DFT results

- melt-quenched amorphous SnO2-In2O3-Ga2O3 (molar ratio 68.4:17.1:14.5): r²SCAN with HSE06's shift (remark: a learned potential made the glass) computed Tauc gap 2.270 eV, refractive index at 633 nm 2.067
- amorphous Si62Zr23B15 oxide: r²SCAN with HSE06's shift (remark: a learned potential made the glass) computed Tauc gap 5.922 eV, refractive index at 633 nm 1.633
- melt-quenched amorphous Se39As31Ge30: r²SCAN with HSE06's shift (remark: a learned potential made the glass; this method failed a lab check: Tauc gap, between like materials) computed Tauc gap 1.060 eV
- amorphous Ge26As17Ga5Se52: r²SCAN with HSE06's shift (remark: a learned potential made the glass; this method failed a lab check: Tauc gap, between like materials) computed Tauc gap 1.278 eV
- melt-quenched amorphous S59Ge21As20: r²SCAN with HSE06's shift (remark: a learned potential made the glass; this method failed a lab check: Tauc gap, between like materials) computed Tauc gap 2.201 eV
- melt-quenched amorphous SnO2–SiO2–Ga2O3 (68.1 mol% SnO2, 25.5 mol% SiO2, 6.4 mol% Ga2O3): r²SCAN with HSE06's shift (remark: a learned potential made the glass) computed Tauc gap 2.793 eV, refractive index at 633 nm 1.898
- melt-quenched amorphous SiO2–GeO2–WO3–TiO2 (40 mol% SiO2, 28 mol% GeO2, 24 mol% WO3, 8 mol% TiO2): r²SCAN with HSE06's shift (remark: a learned potential made the glass) computed Tauc gap 4.524 eV, refractive index at 633 nm 1.644
- amorphous Si82Ca18 oxynitride with 73% N: r²SCAN with HSE06's shift (remark: a learned potential made the glass) computed Tauc gap 4.692 eV, refractive index at 633 nm 1.919